Calculated properties

Q: What does GGA-PBEsol give for P substituting for Se in Hf2N2Se [Immm] (1 in 5)?
A: The theoretical widest gap near the Fermi level is 1.356 eV and the theoretical gap between filled and empty levels is 0.239 eV.

Q: What does r²SCAN+rVV10 give for V_{Ga}^0 (site 1 of 3) in Y4CoGa3 [Pmm2, no. 25] (32-site supercell)?
A: The density of states within about 0.4 eV of the Fermi level is 0.856 states/eV per atom.

Q: What does optB88-vdW give for Lu_{Y} in Y2Pt2Bi [P4/mbm, no. 127] (sublattice concentration 1/12) (remark: doubtful)?
A: The density of states within about 0.4 eV of the Fermi level is 0.423 states/eV per atom.

Q: What does HSE06 give for Sb_{Se} (next to 3 Cd and 1 Hg) in Cd4Hg3S5Se2 [Cm, no. 8] (sublattice concentration 1/6)?
A: The substitution energy is 2.45 eV.

Q: What does GGA-PBEsol give for O_{i}^0 in Sr4TiCoO8 [Cmmm, no. 65] (vs. pure elements, 28 atoms/cell)?
A: The formation energy is 0.66 eV.

Task: estimate the DD-RSH-CAM result for S_{Se}^0 in Ga2SSe2 [I41md, no. 109] (50-site supercell).
Answer: theoretical widest gap near the Fermi level 3.451 eV and theoretical gap between filled and empty levels 3.451 eV

Q: What does LDA give for InRhCu10 [Cm] (remark: doubtful: it includes the strain energy of another functional's geometry)?
A: The formation energy is 0.03 eV per atom.

Q: What does r²SCAN give for the (110) surface of YScAgZn [F-43m] (4.9 Å film)?
A: The surface energy is 1.14 J/m².

Task: estimate the r²SCAN result for LaAgInGa [F-43m, no. 216].
Answer: lattice constant a 7.188 Å, density 7.713 g/cm³, mean distance to the nearest neighbour 3.113 Å and shortest distance between two atoms 3.113 Å

Q: What does SG4 give for a (001)-oriented surface of UMoC2 [Pnma, no. 62] (16.5 Å thick film)?
A: The density of states within about 0.2 eV of the Fermi level is 1.065 states/eV per atom.

Task: estimate the GGA-PBEsol result for Se_{P} (next to 2 Al and 2 In) in In2Al4N3P3 [Cm, no. 8] (x_Se = 8.33%).
Answer: density of states within about 0.4 eV of the Fermi level 0.122 states/eV per atom

Task: estimate the vdW-DF3-opt2 result for Pd4Au3Al [I4/mmm, no. 139].
Answer: density of states within about 0.4 eV of the Fermi level 0.340 states/eV per atom